DFT results

| compound | symmetry | case | method | remark | result |
|---|---|---|---|---|---|
| BaSbF5 | Pbcm | at 300 K | r2SCAN | - | lattice thermal conductivity κL in the a direction 0.76 W m-1 K-1; lattice thermal conductivity along the b axis 0.75 W m-1 K-1; c-axis phonon thermal conductivity kph 1.1 W m-1 K-1 |
| La1 Nb1 O4 | I41/a | evaluated at temperature T = 600 K | r2SCAN | - | lattice thermal conductivity κL in the a direction 2.0 W m-1 K-1; lattice thermal conductivity along the b axis 2.0 W m-1 K-1; c-axis phonon thermal conductivity kph 1.7 W m-1 K-1 |
| olivine-type NaEuGeO4 | - | evaluated at temperature T = 300 K | r2SCAN | - | lattice thermal conductivity κL in the a direction 3.0 W m-1 K-1; lattice thermal conductivity along the b axis 4.2 W m-1 K-1; c-axis phonon thermal conductivity kph 3.6 W m-1 K-1 |
| O10 Te2 V2 Zn1 | P-1 | evaluated at temperature T = 300 K | r2SCAN | - | lattice thermal conductivity 2.8 W m-1 K-1; κL (isotopically pure) 2.8 W m-1 K-1; lattice thermal conductivity at a crystallite size of 100 nm 2.3 W m-1 K-1; lattice component of thermal diffusivity 1.1 mm²/s; ρc_v 2.58 MJ/(m³ K); heat-capacity-weighted anharmonic linewidth (% of frequency) 3.0 |
| F5 K2 Y1 | Pnma | evaluated at temperature T = 300 K | r2SCAN | - | lattice thermal conductivity κL in the a direction 1.2 W m-1 K-1; lattice thermal conductivity along the b axis 1.6 W m-1 K-1; c-axis phonon thermal conductivity kph 1.1 W m-1 K-1 |
| sulvanite-type Cu3NbTe4 | - | evaluated at temperature T = 300 K | r2SCAN+rVV10 | - | lattice thermal conductivity 5.7 W m-1 K-1; κL (isotopically pure) 5.8 W m-1 K-1; lattice thermal conductivity at a crystallite size of 100 nm 2.9 W m-1 K-1; lattice component of thermal diffusivity 3.7 mm²/s; ρc_v 1.54 MJ/(m³ K); heat-capacity-weighted anharmonic linewidth (% of frequency) 1.0 |
| Cr1 O5 Se1 | P-1 | evaluated at temperature T = 600 K | r2SCAN | - | lattice thermal conductivity 2.4 W m-1 K-1; κL (isotopically pure) 2.4 W m-1 K-1; lattice thermal conductivity at a crystallite size of 100 nm 2.2 W m-1 K-1; lattice component of thermal diffusivity 0.77 mm²/s; ρc_v 3.08 MJ/(m³ K); heat-capacity-weighted anharmonic linewidth (% of frequency) 6.2 |
| Al1 Ir1 Mn1 O6 | P-31c | evaluated at temperature T = 600 K | r2SCAN+U | metallic, and in good metals electrons carry most of the heat; the lattice part leaves out scattering by electrons, so may be too high | lattice thermal conductivity 4.5 W m-1 K-1; κL (isotopically pure) 4.5 W m-1 K-1; lattice thermal conductivity at a crystallite size of 100 nm 3.8 W m-1 K-1; lattice component of thermal diffusivity 1.1 mm²/s; ρc_v 3.96 MJ/(m³ K); heat-capacity-weighted anharmonic linewidth (% of frequency) 2.8 |
| Zn2SiO4-III | Pnma | at 600 K | r2SCAN | - | lattice thermal conductivity 5.1 W m-1 K-1; κL (isotopically pure) 5.2 W m-1 K-1; lattice thermal conductivity at a crystallite size of 100 nm 3.4 W m-1 K-1; lattice component of thermal diffusivity 1.7 mm²/s; ρc_v 2.99 MJ/(m³ K); heat-capacity-weighted anharmonic linewidth (% of frequency) 2.9 |
| ZnMnGa4S8 | P-4 | at 300 K | r2SCAN | - | lattice thermal conductivity κL in the a direction 10 W m-1 K-1; lattice thermal conductivity along the b axis 10 W m-1 K-1; c-axis phonon thermal conductivity kph 14 W m-1 K-1 |
| Mn1 O6 Sb1 Sr1 | P312 | evaluated at temperature T = 600 K | r2SCAN+U | - | lattice thermal conductivity 1.6 W m-1 K-1; κL (isotopically pure) 1.6 W m-1 K-1; lattice thermal conductivity at a crystallite size of 100 nm 1.4 W m-1 K-1; lattice component of thermal diffusivity 0.56 mm²/s; ρc_v 2.81 MJ/(m³ K); heat-capacity-weighted anharmonic linewidth (% of frequency) 5.2 |
| Lu6 O12 W1 | R-3 | evaluated at temperature T = 600 K | r2SCAN | - | lattice thermal conductivity κL in the a direction 2.1 W m-1 K-1; lattice thermal conductivity along the b axis 2.1 W m-1 K-1; c-axis phonon thermal conductivity kph 2.6 W m-1 K-1 |
| Cr2 Ni1 Se4 | C2/m | evaluated at temperature T = 300 K | r2SCAN | - | lattice thermal conductivity 4.4 W m-1 K-1; κL (isotopically pure) 4.5 W m-1 K-1; lattice thermal conductivity at a crystallite size of 100 nm 3.4 W m-1 K-1; lattice component of thermal diffusivity 2.1 mm²/s; ρc_v 2.07 MJ/(m³ K); heat-capacity-weighted anharmonic linewidth (% of frequency) 1.3 |
| NiFeGaO4 | Imma | at 300 K | r2SCAN+U | - | lattice thermal conductivity κL in the a direction 28 W m-1 K-1; lattice thermal conductivity along the b axis 28 W m-1 K-1; c-axis phonon thermal conductivity kph 28 W m-1 K-1 |
| BaCaGa4O8 | Imm2 | at 600 K | r2SCAN | - | lattice thermal conductivity 1.6 W m-1 K-1; κL (isotopically pure) 1.6 W m-1 K-1; lattice thermal conductivity at a crystallite size of 100 nm 1.4 W m-1 K-1; lattice component of thermal diffusivity 0.58 mm²/s; ρc_v 2.75 MJ/(m³ K); heat-capacity-weighted anharmonic linewidth (% of frequency) 5.7 |
| F6 Mn2 Sr1 | P-31m | evaluated at temperature T = 300 K | r2SCAN+U | - | lattice thermal conductivity 3.0 W m-1 K-1; κL (isotopically pure) 3.1 W m-1 K-1; lattice thermal conductivity at a crystallite size of 100 nm 2.4 W m-1 K-1; lattice component of thermal diffusivity 1.3 mm²/s; ρc_v 2.41 MJ/(m³ K); heat-capacity-weighted anharmonic linewidth (% of frequency) 4.2 |
| MnSn2Te4 | C2/m | at 300 K | r2SCAN+rVV10 | - | lattice thermal conductivity 1.0 W m-1 K-1; κL (isotopically pure) 1.0 W m-1 K-1; lattice thermal conductivity at a crystallite size of 100 nm 0.81 W m-1 K-1; lattice component of thermal diffusivity 0.77 mm²/s; ρc_v 1.35 MJ/(m³ K); heat-capacity-weighted anharmonic linewidth (% of frequency) 3.8 |
| RuN2 | Pnnm | at 600 K | r2SCAN | metallic, and in good metals electrons carry most of the heat; by r2SCAN, their part is 23 W/(m K) at 300 K; the lattice part leaves out scattering by electrons, so may be too high | lattice thermal conductivity κL in the a direction 11 W m-1 K-1; lattice thermal conductivity along the b axis 18 W m-1 K-1; c-axis phonon thermal conductivity kph 11 W m-1 K-1 |
| BiAsO4 | P21/c | at 300 K | r2SCAN | - | lattice thermal conductivity κL in the a direction 1.7 W m-1 K-1; lattice thermal conductivity along the b axis 1.1 W m-1 K-1; c-axis phonon thermal conductivity kph 1.6 W m-1 K-1 |
| Li3GdSb2 | P-3m1 | at 300 K | r2SCAN | - | lattice thermal conductivity 4.9 W m-1 K-1; κL (isotopically pure) 5.0 W m-1 K-1; lattice thermal conductivity at a crystallite size of 100 nm 3.2 W m-1 K-1; lattice component of thermal diffusivity 2.8 mm²/s; ρc_v 1.74 MJ/(m³ K); heat-capacity-weighted anharmonic linewidth (% of frequency) 2.3 |
| B4 S7 Sr1 | Pmn21 | evaluated at temperature T = 600 K | r2SCAN | - | lattice thermal conductivity κL in the a direction 1.7 W m-1 K-1; lattice thermal conductivity along the b axis 2.5 W m-1 K-1; c-axis phonon thermal conductivity kph 2.7 W m-1 K-1 |
| P1 S4 Y1 | I41/acd | evaluated at temperature T = 300 K | r2SCAN | - | lattice thermal conductivity κL in the a direction 1.6 W m-1 K-1; lattice thermal conductivity along the b axis 1.6 W m-1 K-1; c-axis phonon thermal conductivity kph 1.8 W m-1 K-1 |
| Mn3CrO8 | P63mc | at 600 K | r2SCAN+U | - | lattice thermal conductivity 9.2 W m-1 K-1; κL (isotopically pure) 9.2 W m-1 K-1; lattice thermal conductivity at a crystallite size of 100 nm 6.3 W m-1 K-1; lattice component of thermal diffusivity 2.5 mm²/s; ρc_v 3.70 MJ/(m³ K); heat-capacity-weighted anharmonic linewidth (% of frequency) 1.6 |
| Sr2AgSbO6 | P21/c | at 600 K | r2SCAN | - | lattice thermal conductivity 2.3 W m-1 K-1; κL (isotopically pure) 2.3 W m-1 K-1; lattice thermal conductivity at a crystallite size of 100 nm 2.1 W m-1 K-1; lattice component of thermal diffusivity 0.85 mm²/s; ρc_v 2.75 MJ/(m³ K); heat-capacity-weighted anharmonic linewidth (% of frequency) 5.4 |